At the r2SCAN+rVV10 level, Au(001) in contact with TeO2(101) shows an interface spacing of 2.36 Å.